Task: estimate the SevenNet-l3i5 (machine-learned potential) result for orthorhombic Y6AsS4 (Cmcm).
Answer: lowest optical phonon at the zone centre (negative if imaginary) -28.47 cm⁻¹